Simulation summary

r²SCAN+rVV10 predicts that the (310) face of Li₃SrTa₄O₁₂ in Im3̄ has a surface energy σ of 1.49 J/m².
r2SCAN meta-GGA predicts that Mn₂SbTe in P6̄m2 (remark: the magnetic order is undecided) has a magnetic moment per atom of 0.00 μB per atom.
HSE06 hybrid DFT gives SbAs₃O₆ in P2₁ a mean atomic volume of 19.1 Å3/atom.
r2SCAN meta-GGA gives AgInSi2AsP3 in P1 a magnetic moment per atom of 0.00 μB per atom.
r2SCAN meta-GGA gives the (100) face of GeO₂ (germanium dioxide) in C2/m an IP of 8.77 eV.
Boltzmann equation in PET-MAD, on a structure that the potential relaxed and DFT didn't predicts that Hf₄Zr₆Co₉AuSn₂Bi₈ in P4̄ (temperature: 300) has a relative contribution of four-phonon processes to the scattering of heat-carrying modes at 300 K, from the Boltzmann transport equation with a machine-learned potential of 3.1 %, a thermal-conductivity-weighted median phonon mean free path at 300 K from the BTE with a machine-learning interatomic potential of 53.7 nm, a κ_L along a at 300 K (MLIP, BTE) of 5.02 W m-1 K-1, a κ_L along b at 300 K (BTE, MLIP) of 5.02 W m-1 K-1 and a κ_ph ∥ c (300 K, BTE, ML potential) of 7.69 W m-1 K-1.
r2SCAN meta-GGA gives Ca2Al3Zr16N21 in R3m a modulus of rigidity (G) of 149 GPa and a Young's modulus E of 368 GPa.
r²SCAN, with independent particles predicts that TaMo₂Si₆ in I4/mmm has an imaginary refractive index k of the film at 365 nm of 2.33 and a Re(ñ) of the film at 365 nm of 4.23.
DFT (PBEsol) gives Rh₄Zn₃Al in Im3̄m a ρ(300 K) of 4.7 μΩ·cm.
r²SCAN+rVV10 predicts that LiMg4Pd4GeSb3 in Pmm2 has an optical transmission window width above the lowest-energy plasmon of 0.00 eV, a width of the spectral range with hyperbolic behavior of 0.00 eV, a CIELAB chroma C*_ab of 48, a CIELAB L* of 51, a CIELAB a* of 44 and a CIELAB b* of -18.
r2SCAN meta-GGA gives La₂AcPo₃ in Immm a ΔE_f of -1.46 eV/atom.
Meep, on r²SCAN with the gap of HSE06 gives IrSbTe in P2₁3 a wire-grid polarizer extinction ratio at 365 nm of 52.4 dB and a 365 nm transmittance as a wire-grid polarizer of 56 %.
r²SCAN+rVV10 gives Ba₂Se₃ in I4₁md an incompressibility of 35 GPa.
r2SCAN meta-GGA gives Mn₃Pt in P6₃/mmc a magnetic moment per atom of 0.92 μB per atom.
r²SCAN+rVV10 gives Te₅Se in I4/mmm a modulus of rigidity (G) of 9 GPa and a Young's modulus E of 25 GPa.
r2SCAN meta-GGA predicts that the (112) surface of PrHg6 in P4/mmm has a surface energy σ of 0.51 J/m².
HSE06 hybrid DFT predicts that BeGa₂O₄ in R3̄ has a calculated energy gap of 4.96 eV.
r2SCAN meta-GGA gives TiVN₂ in R3̄m a mass per unit volume of 5.68 g cm⁻³, a formation energy with respect to competing phases of 27 meV atom⁻¹, a cohesive energy per atom of 6.36 eV/atom and a DOS at the Fermi level of 0.12 per eV per atom.
HSE06 hybrid DFT predicts that SiP (silicon phosphide) in P3̄m1 has an n-type Fermi surface complexity factor N_v*K* from HSE06 of 4.6, a HSE06 electron effective mass along the lightest direction of 0.32 m_0, a HSE06 conduction-band effective mass in the heavy-mass direction of 0.44 m_0, a smallest HSE06 direct gap between the first and second conduction bands near the band edge of 0.17 eV, an assured N_v*K* for electrons (HSE06) of 4.5 and an assured m*_DOS,e (HSE06) of 1.07 m_0.
r²SCAN+U+rVV10 gives the (0001) face of CsNi₂CoO₆ in P3̄1m (treated as non-magnetic) (remark: may be polar) a surface energy σ of 1.12 J/m².
r2SCAN meta-GGA gives the (101̄0) face of Ti₅Sb₃ in P6₃/mcm an electron work function of 4.30 eV.
an optimally tuned hybrid (PBE-based, with a spin-orbit correction) gives KNaCuAsO₄ in I4̄ a calculated energy difference ΔE_g between the smallest direct and fundamental band gaps using the optimally tuned (OT) hybrid of 0.16 eV.
HSE06 hybrid DFT predicts that La₃Ga₅O₁₂ (lanthanum gallium garnet) in Pm has a ΔE_f of -2.52 eV/atom.
r2SCAN meta-GGA gives the (110) surface of MgPdSn in F-43m a surface energy σ of 0.98 J/m².